Within r²SCAN, Cd2PbSeTe2 (Cm) (+1.5% [010] uniaxial strain, lateral dimensions fixed) is found to have a static dielectric constant ε_0 of 11.6.

Within GGA-PBEsol, LaMgNO (Pmc2_1) is found to have a lowest ω_opt(Γ) (< 0 if imaginary) of 88.11 cm⁻¹.

CoGe (Pnma) (biaxial ε_∥ = -1%, (010) plane) was studied in r²SCAN, where its longest center-to-vertex distance in the Co coordination polyhedron equals 2.435 Å and its (010) out-of-plane strain equals 1.689 %.

Within GGA-PBEsol, ordered Sn0.375Ge0.625 (P-4m2) (biaxial ε_∥ = +0.75%, (110) plane) (remark: without LO-TO splitting) is found to have a maximum zone-center phonon frequency (no LO-TO splitting) of 247 cm⁻¹.